{"compound": "Ca2Ge2ICl5", "space_group": "P3m1", "method": "r2SCAN", "formation energy from the elements [eV per atom]": -1.8}
{"compound": "K2Se (potassium selenide)", "space_group": "P42/mnm", "method": "r2SCAN+rVV10", "formation energy from the elements [eV per atom]": -1.2, "observed": "K2Se (CaF2 structure (C1), Fm-3m): formation enthalpy -373 kJ/mol (298 K)"}
{"compound": "Ta2Si (ditantalum silicide)", "space_group": "I4/mcm", "method": "r2SCAN", "formation energy from the elements [eV per atom]": -0.6, "observed": "formation enthalpy -125.6 kJ/mol (298 K)"}
{"compound": "AuAgP2O6", "space_group": "C2", "method": "PBE", "formation energy from the elements [eV per atom]": -1.5}
{"compound": "KCl3 (potassium trichloride)", "space_group": "P4/mmm", "method": "r2SCAN", "formation energy from the elements [eV per atom]": -1.1}
{"compound": "BeMgTe2", "space_group": "Pmc21", "method": "r2SCAN+rVV10", "formation energy from the elements [eV per atom]": -0.7}
{"compound": "CaZn", "space_group": "Cmcm", "method": "PBE", "formation energy from the elements [eV per atom]": -0.2}
{"compound": "AlMn9", "space_group": "Pmc21", "method": "r2SCAN", "formation energy from the elements [eV per atom]": 0.0}
{"compound": "NiRa2TeO6", "space_group": "Fm-3m", "method": "r2SCAN", "formation energy from the elements [eV per atom]": -2.0}
{"compound": "Rh2As", "space_group": "Pnma", "method": "r2SCAN", "formation energy from the elements [eV per atom]": -0.4}
{"compound": "CaSr3N2I2", "space_group": "Cm", "method": "r2SCAN", "formation energy from the elements [eV per atom]": -1.3}
{"compound": "IrTbGe2", "space_group": "Immm", "method": "r2SCAN", "formation energy from the elements [eV per atom]": -0.9}